DFT results

YAgGe (space group P-62m) by PBE => heat of formation -0.68 eV per atom
lanthanum sulfide iodide (space group #61) by r2SCAN+rVV10 => mean atomic volume 31.8 Å^3/atom
strontium pyrotantalate (space group #227) by r2SCAN => magnetic moment 0.00 μB/atom
potassium zirconate (space group #193) by r2SCAN => heat of formation -2.69 eV per atom
LaNiSn (space group #62) by r2SCAN => mean atomic volume 22.4 Å^3/atom
MoRuSi (space group Pnma) by r2SCAN => mean atomic volume 13.9 Å^3/atom
2H-tin(IV) sulfide by r2SCAN+rVV10 => ρ 4.39 g/cm³, formation energy with respect to competing phases -86 meV atom⁻¹, atomization energy per atom 3.73 eV per atom; vs observed: density 4.5 g/cm³ (hexagonal), cohesive energy 3.49 eV per atom (heats of formation)
TiSi2O6 (space group #15) by r2SCAN+rVV10 => ρ 3.20 g/cm³, formation energy with respect to competing phases 22 meV atom⁻¹, atomization energy per atom 6.66 eV per atom
LaThN2 (space group #59), (021) facet by r2SCAN => surface formation energy 1.14 J m-2
Ba2CaBiO6 (space group #148) by r2SCAN => maximum local magnetic moment 0.16 Bohr magnetons, magnetisation μ_0M 0.07 T, absolute spin polarisation at the Fermi level 100 %, ferromagnetic stabilization energy relative to the lowest competing magnetic order 10.3 meV per magnetic atom
ZnTe with 20% CdTe, doped with 10^17 cm⁻³ Li, grown at 750 °C with anion share 0.65 by VASP (PBEsol with hybrid band edges) => base-10 logarithm of the hole concentration per cm³ 16.94, acceptor ionization energy 0.0457 eV, supersaturation in energy terms -0.690 eV
layered alpha-lithium metaaluminate by TASK => computed TASK band gap indirectness (E_dir − E_g) 0.12 eV